First-principles data

crystal  space group  functional  remark  result
K3UPu2S6  C2/m, no. 12  r2SCAN+rVV10 shifted to the HSE06 gap  -  calculated onset above band gap 0.03 eV; onset of direct absorption at 10 per μm 0.87 eV; direct absorption at 589 nm 12 per μm; efficiency of an ideal solar cell 0.5 μm thick by direct absorption 23.7 %
Gd2Sc2BI5  C2/m, no. 12  r2SCAN+rVV10 shifted to the HSE06 gap  -  calculated onset above band gap 0.17 eV; onset of direct absorption at 10 per μm 0.64 eV; direct absorption at 589 nm 19 per μm; efficiency of an ideal solar cell 0.5 μm thick by direct absorption 4.6 %
LaGeTe3  P2_1/c, no. 14  r2SCAN+rVV10 shifted to the HSE06 gap  -  calculated onset above band gap 0.33 eV; onset of direct absorption at 10 per μm 2.10 eV; direct absorption at 589 nm 11 per μm; efficiency of an ideal solar cell 0.5 μm thick by direct absorption 21.0 %
FrGd2CuS4  Cmcm, no. 63  r2SCAN+rVV10 shifted to the HSE06 gap  -  calculated onset above band gap 0.84 eV; onset of direct absorption at 10 per μm 3.27 eV; direct absorption at 589 nm 0.61 per μm; efficiency of an ideal solar cell 0.5 μm thick by direct absorption 13.1 %
MgNpS3  P2_1/m, no. 11  r2SCAN shifted to the HSE06 gap  -  calculated onset above band gap 0.10 eV; onset of direct absorption at 10 per μm 1.64 eV; direct absorption at 589 nm 15 per μm; efficiency of an ideal solar cell 0.5 μm thick by direct absorption 29.6 %
Cu2Mn2O7  Fdd2  r2SCAN+U shifted to the HSE06 gap  -  calculated onset above band gap 0.15 eV; onset of direct absorption at 10 per μm 2.50 eV; direct absorption at 589 nm 0.00 per μm; efficiency of an ideal solar cell 0.5 μm thick by direct absorption 12.1 %
Cs4Sn3Br10  I4/mmm, no. 139  r2SCAN+rVV10 shifted to the HSE06 gap  -  calculated onset above band gap 0.00 eV; onset of direct absorption at 10 per μm 2.16 eV; direct absorption at 589 nm 9.5 per μm; efficiency of an ideal solar cell 0.5 μm thick by direct absorption 32.9 %
BaSmAgS3  Cmcm, no. 63  r2SCAN+rVV10 shifted to the HSE06 gap  4f levels left out  calculated onset above band gap 0.45 eV; onset of direct absorption at 10 per μm 3.90 eV; direct absorption at 589 nm 0.00 per μm; efficiency of an ideal solar cell 0.5 μm thick by direct absorption 4.9 %
CaW2O6  C2/m  r2SCAN+U shifted to the HSE06 gap  -  calculated onset above band gap 0.07 eV; onset of direct absorption at 10 per μm 2.03 eV; direct absorption at 589 nm 12 per μm; efficiency of an ideal solar cell 0.5 μm thick by direct absorption 23.5 %
RbHg2MnBr8  P-1  r2SCAN+U+rVV10 shifted to the HSE06 gap  -  calculated onset above band gap 0.40 eV; onset of direct absorption at 10 per μm 1.89 eV; direct absorption at 589 nm 14 per μm; efficiency of an ideal solar cell 0.5 μm thick by direct absorption 22.0 %
SrAu2SiSe4  I222, no. 23  r2SCAN+rVV10 shifted to the HSE06 gap  -  calculated onset above band gap 1.22 eV; onset of direct absorption at 10 per μm 3.00 eV; direct absorption at 589 nm 0.35 per μm; efficiency of an ideal solar cell 0.5 μm thick by direct absorption 9.0 %
K2AsH  Cmcm, no. 63  r2SCAN+rVV10 shifted to the HSE06 gap  -  calculated onset above band gap 0.15 eV; onset of direct absorption at 10 per μm 2.63 eV; direct absorption at 589 nm 2.9 per μm; efficiency of an ideal solar cell 0.5 μm thick by direct absorption 20.1 %
hexagonal MnInO3  P6_3cm, no. 185  r2SCAN+U shifted to the HSE06 gap  -  calculated onset above band gap 0.03 eV; onset of direct absorption at 10 per μm 3.93 eV; direct absorption at 589 nm 0.00 per μm; efficiency of an ideal solar cell 0.5 μm thick by direct absorption 12.5 %
Pb2CuPuO8  C2/m, no. 12  r2SCAN shifted to the HSE06 gap  -  calculated onset above band gap 0.10 eV; onset of direct absorption at 10 per μm 2.37 eV; direct absorption at 589 nm 0.00 per μm; efficiency of an ideal solar cell 0.5 μm thick by direct absorption 17.5 %
Li3Y2TiS6  C2/m  r2SCAN shifted to the HSE06 gap  -  calculated onset above band gap 0.27 eV; onset of direct absorption at 10 per μm 4.03 eV; direct absorption at 589 nm 0.22 per μm; efficiency of an ideal solar cell 0.5 μm thick by direct absorption 9.5 %
Y2SiI2  P-3m1, no. 164  r2SCAN+rVV10 shifted to the HSE06 gap  -  calculated onset above band gap 0.46 eV; onset of direct absorption at 10 per μm 0.94 eV; efficiency of an ideal solar cell 0.5 μm thick by direct absorption 7.9 %